the reactant complex of the gas-phase protolysis RhF6 + PH3 → Rh(PH2)F5 + HF, quartet; PBE0-D3(BJ)//ωB97X-D3(BJ) (remark: not checked against measurements); H_rel (298 K, separated reactants as zero) -135.7 kJ mol⁻¹
entrance-channel complex of the gas-phase RhF6 + Zn(C2H5)2 → Rh(C2H5)F5 + Zn(C2H5)F exchange reaction, total spin 3/2; PW6B95-D3(BJ)//ωB97X-D3(BJ) (remark: not checked against measurements); H_rel (298 K, separated reactants as zero) -402.9 kJ mol⁻¹